Simulation summary

Cu₂CoF₉ (C2/m) | r²SCAN+U | mean Bader atomic volume of copper: 6.8 Å^3 | mean Bader atomic volume of cobalt: 6.9 Å^3 | mean Bader atomic volume of fluorine: 14.1 Å^3